First-principles data

With RPBE, we obtain for P at the Σ3 (112) coherent twin (symmetric tilt about [1$\bar{1}$0]) in bcc W (segregant areal density 1.36 nm^-2) (remark: the same calculation in r2SCAN missed its lab check) a segregation energy from its most stable site in bulk W (negative if bound) (most stable site) of -0.61 eV.